Simulation summary

## OH-terminated α-cristobalite SiO$_2$(101) with 4.9 single Si-OH groups per nm², band of the Si-O stretch of OH bonded to Si (mixed with the motion of the slab's own bonds; the lower in wavenumber of 2 such; 2 modes per cell) at the reacting site after the step O-H* + SiMe3(OMe) → O-SiMe2(OMe)* + CH4, computational cell 1.6 nm² in area
r2SCAN+rVV10 results
remark: such values missed their lab check in r2SCAN+rVV10; the product may have lower forms
ν̃_harm of the band's lowest-wavenumber component: 919 1/cm
harmonic wave number of the uppermost mode in the band: 936 1/cm